r2SCAN meta-GGA predicts that CuPd8Mo2 in C2/m has a 44 component of the elastic stiffness tensor in Voigt notation of 113 GPa, a 55 component of the elastic stiffness tensor in Voigt notation of 54.7 GPa, a 66 component of the elastic stiffness tensor in Voigt notation of 106 GPa, a 15 component of the elastic stiffness tensor in Voigt notation of -14.9 GPa, a 25 component of the elastic stiffness tensor in Voigt notation of -2.5 GPa and a 35 component of the elastic stiffness tensor in Voigt notation of 11.9 GPa.
r2SCAN meta-GGA gives RePr3O8 in P21/c a 46 component of the elastic stiffness tensor in Voigt notation of 19.4 GPa.
r2SCAN meta-GGA predicts that Rh2GeSb in P21/m has a 44 component of the elastic stiffness tensor in Voigt notation of 74.9 GPa, a 55 component of the elastic stiffness tensor in Voigt notation of 94.2 GPa, a 66 component of the elastic stiffness tensor in Voigt notation of 90.6 GPa, a 15 component of the elastic stiffness tensor in Voigt notation of 11.1 GPa, a 25 component of the elastic stiffness tensor in Voigt notation of 8.3 GPa and a 35 component of the elastic stiffness tensor in Voigt notation of -10.6 GPa.
r2SCAN meta-GGA gives La2CuScS5 in Pnma a 11 component of the elastic stiffness tensor in Voigt notation of 132 GPa, a 12 component of the elastic stiffness tensor in Voigt notation of 53.1 GPa, a 13 component of the elastic stiffness tensor in Voigt notation of 53.9 GPa, a 22 component of the elastic stiffness tensor in Voigt notation of 168 GPa, a 23 component of the elastic stiffness tensor in Voigt notation of 58.2 GPa and a 33 component of the elastic stiffness tensor in Voigt notation of 123 GPa.